Computed values

U2O2Te (I4/mmm) by DFT-r2SCAN → electric field gradient V_zz at O 0.50 ×10²¹ V/m², EFG asymmetry (O) 0.56, size of the O NMR quadrupolar coupling C_Q 0.308 MHz, highest NQR transition frequency for O 0.087 MHz, electric field gradient V_zz at Te -1.28 ×10²¹ V/m², EFG asymmetry (Te) 0.35
PtTiZn (#63) by DFT-r2SCAN → electric field gradient V_zz at Ti -1.50 ×10²¹ V/m², EFG asymmetry (Ti) 0.41, size of the Ti NMR quadrupolar coupling C_Q 8.98 MHz, highest NQR transition frequency for Ti 1.89 MHz, electric field gradient V_zz at Zn 7.75 ×10²¹ V/m², EFG asymmetry (Zn) 0.07
KTl2Rh3F12 (R-3m) by DFT-r2SCAN → electric field gradient V_zz at Rh -9.83 ×10²¹ V/m², EFG asymmetry (Rh) 0.03
AcCmV₂O₈ (#119) by DFT-r2SCAN → electric field gradient V_zz at Ac 4.82 ×10²¹ V/m², EFG asymmetry (Ac) 0.00
Cu₃Se₂Tl (#12) by DFT-r2SCAN → electric field gradient V_zz at Tl -1.62 ×10²¹ V/m², EFG asymmetry (Tl) 0.75
ordered Mg₀.₅Zn₀.₅VO₃ (#8) by r2SCAN+U → electric field gradient V_zz at Mg -1.81 ×10²¹ V/m², EFG asymmetry (Mg) 0.82, size of the Mg NMR quadrupolar coupling C_Q 8.71 MHz, highest NQR transition frequency for Mg 2.37 MHz, electric field gradient V_zz at Zn 9.52 ×10²¹ V/m², EFG asymmetry (Zn) 0.53
Fr2CuVS4 (Fddd) by r2SCAN+rVV10 → electric field gradient V_zz at V -1.19 ×10²¹ V/m², EFG asymmetry (V) 0.82, size of the V NMR quadrupolar coupling C_Q 1.49 MHz, highest NQR transition frequency for V 0.297 MHz, electric field gradient V_zz at S -3.39 ×10²¹ V/m², EFG asymmetry (S) 0.82
Ga₂MgY₂ (#127) by DFT-r2SCAN → electric field gradient V_zz at Ga 4.12 ×10²¹ V/m², EFG asymmetry (Ga) 0.92, size of the Ga NMR quadrupolar coupling C_Q 17.0 MHz, highest NQR transition frequency for Ga 9.64 MHz